Calculated properties

At the r2SCAN+rVV10 level, the δ-NbN(100)/GdScO$_3$(100) interface (remark: this method failed a lab check: work of separation) shows a work of separation of 2.11 J/m².
According to r2SCAN+rVV10, F-43m GaAs(111)A on F-43m GaP(111)B, fit 3 has a work of separation of 2.74 J/m², a shortest distance across of 2.35 Å and an interface dipole of -0.74 eV.
At the r2SCAN+rVV10 level, the MgAu(110)/VIr$_3$(110) interface shows a work of separation of 3.56 J/m², a shortest distance across of 2.65 Å and a contact potential of -0.60 eV.
At the r2SCAN+rVV10 level, the AlAs(110)/orthorhombic SrZrO$_3$(001) interface shows a work of separation of 1.85 J/m², a shortest distance across of 1.78 Å and an interface dipole of 2.29 eV.
According to r2SCAN+rVV10, the NbSi$_2$(0001)/In$_4$Sn$_3$O$_{12}$(001) interface (remark: this method failed a lab check: work of separation) has a work of separation of 2.22 J/m².
According to r2SCAN+rVV10, the Ag$_2$ZnSnS$_4$(001)/PdSe(001) interface has a work of separation of 1.19 J/m², a shortest distance across of 2.35 Å and an interface dipole of -0.81 eV.
According to r2SCAN+rVV10, the La$_2$Si$_2$O$_7$(011)/WS$_2$(0001) interface has a work of separation of 0.34 J/m², a shortest distance across of 3.11 Å and an interface dipole of -0.46 eV.
According to r2SCAN+rVV10, P63/mmc Hf2S(0001) on P63/mmc WSe2(0001) (remark: this method failed a lab check: work of separation) has a work of separation of 1.81 J/m².
According to r2SCAN+rVV10, RuAl(110) on C-terminated Ti$_3$AlC(111) (remark: this method failed its lab check) has a work of separation of 4.60 J/m², a work of adhesion (at most twice the metal's surface energy) of 4.60 J/m² and a contact angle of 45 degrees.
According to r2SCAN+rVV10, the Cu$_3$Sn(100)/Ta(110) interface has a work of separation of 3.56 J/m², a shortest distance across of 2.58 Å and a contact potential of -0.26 eV.
According to r2SCAN+rVV10, R-3 BaSnF6(10-10) on Fm-3m SrO(100) has a work of separation of 0.75 J/m², a shortest distance across of 2.06 Å and an interface dipole of 2.86 eV.
At the r2SCAN+rVV10 level, P4/nmm ZrSiS(001) on Pnma GeSe(001) (remark: this method failed a lab check: work of separation) shows a work of separation of 0.33 J/m².